With the study of a defect (r²SCAN, against HSE06's band edges), we obtain for Cu in an interstitial position (Cu_{i}) in cubic scandium pyrogermanate (Fd-3m, cubic) a defect's formation energy in mid-gap, under the growth that favours it of 3.70 eV and a mid-gap cost of interstitial Cu from its element of 3.70 eV.

Calculations on monoclinic In7Ga8SbP16 (C2, monoclinic) (without spin polarization) with r²SCANh yield a density of 4.48 g/cm³.

Calculations on tetragonal La2ZnO4 (I4/mmm, tetragonal) with r²SCAN yield a density of 6.60 g/cm³, an energy above competing phases of 68 meV/atom and a cohesive energy of 5.98 eV/atom.

Calculations on monoclinic Sc2Ga4O9 (C2/m, monoclinic) with r²SCAN yield a bulk modulus of 166 GPa.

Calculations on orthorhombic CaGaSiN3 (Pmc21, orthorhombic) with r²SCAN yield a volume of 12.1 Å³/atom.

Calculations on monoclinic Li3Ca2AlAs2Se2 (P2/m, monoclinic) with r²SCAN+rVV10 yield a shear modulus of 37 GPa and a Young's modulus of 89 GPa.

With r²SCAN, we obtain for tetragonal TiIr5Ga2 (I4/mmm, tetragonal) a volume of 14.1 Å³/atom.

With the study of a defect (r²SCAN+rVV10, against HSE06's band edges, with one trapped carrier's self-interaction removed), we obtain for Al-site Zn (Zn_{Al}) in orthorhombic MgAlSbTe (Pca21, orthorhombic) a defect's formation energy in mid-gap, under the growth that favours it of -0.02 eV.

With r²SCAN, we obtain for triclinic Fe4Sb5Te3 (P1, triclinic) (without spin polarization) a density of 8.25 g/cm³, a cohesive energy of 3.11 eV/atom and a states at Fermi level of 0.66 per eV per atom.

Calculations on tetragonal KU2S2F4 (I4/mmm, tetragonal) with r²SCAN yield a bulk modulus of 78 GPa.

With r²SCAN+rVV10, we obtain for trigonal ScInP2 (P3m1, trigonal) a volume of 22.4 Å³/atom.

Calculations on monoclinic LiGdHg7Zn7Se8S8 (Cm, monoclinic) with r²SCAN+rVV10 yield a volume of 24.2 Å³/atom.

Calculations on ω-titanium with r²SCAN (remark: the magnetic order is undecided) yield a largest atomic moment of 0.46 μB, a magnetisation of 0.05 T, a size of the spin polarisation at Fermi level of 9 % and a lead of parallel spins over the best other order of -1 meV per magnetic atom.

With HSE06, we obtain for CsBiTeS (P21/c) a calculated least direct gap of 1.76 eV and a calculated band gap with spin-orbit coupling of 1.11 eV.

With HSE06, we obtain for K3LiSi4 (P213) an energy above competing phases of 31 meV/atom.

Calculations on orthorhombic HgIn4Ge4Si5As6 (Pmn21, orthorhombic) with r²SCAN yield a net moment of 0.00 μB/atom.

Calculations on trigonal Ba26YO26N (P-3m1, trigonal) with r²SCAN yield a net moment of 0.00 μB/atom.

Calculations on tetragonal ordered In0.8Ga0.2As (I-4, tetragonal) with r²SCAN+rVV10 yield a bulk modulus of 63 GPa.

Calculations on GdAg14Cd6GaSn6Te14Se14 (C2) with r²SCAN+rVV10 yield a volume of 29.8 Å³/atom.

With r²SCAN, we obtain for LiNiSn (Pmmn) a density of 6.90 g/cm³, an energy above competing phases of 79 meV/atom, a cohesive energy of 3.40 eV/atom and a states at Fermi level of 0.35 per eV per atom.

With r²SCAN+rVV10, we obtain for monoclinic SbTe2 (C2/m, monoclinic) an energy of formation of -0.07 eV/atom.

With r²SCAN+rVV10, we obtain for the (101) surface of CF2 (Pnma) an ionization energy of 8.01 eV.

With r²SCAN+rVV10, we obtain for monoclinic K2NaYF6 (P21/c, monoclinic) a bulk modulus of 44 GPa.

With r²SCAN, we obtain for orthorhombic Y3PdAu (Pmc21, orthorhombic) a net moment of 0.00 μB/atom.

Calculations on rhombohedral (H3O)NH4Ge2I6 (R3, rhombohedral) with derived from a search for surface states (r²SCAN+rVV10) (remark: may differ on a face or cut of like energy) yield a share of the crystal's semilocal gap that the face keeps of 100 %.

With r²SCAN, we obtain for Lu2N (P63/mmc) (remark: the magnetic order is undecided) a largest atomic moment of 0.02 μB, a magnetisation of 0.03 T and a size of the spin polarisation at Fermi level of 2 %.

With HSE06, we obtain for orthorhombic niobium oxytrifluoride (Imm2, orthorhombic) a calculated band gap of 5.25 eV.

With r²SCAN+rVV10, we obtain for monoclinic Ba3In2As4 (C2/c, monoclinic) a volume of 32.0 Å³/atom.

With LDA, we obtain for CaHfO3 (R-3) an energy of formation of -3.69 eV/atom. Experiment gives CaHfO3 (Pnma) a formation enthalpy of -3.755 eV/atom (298 K).

Calculations on orthorhombic Co2GeSe(011) (Pmn21, orthorhombic) with r²SCAN+rVV10 yield a surface energy of 1.20 J/m2.

Calculations on trigonal Sr2(SO4)2·H2O (P31, trigonal) with HSE06 yield a calculated band gap of 7.56 eV.

With r²SCAN, we obtain for BaNb4O6 (P4/mmm) a shear modulus of 121 GPa and a Young's modulus of 303 GPa.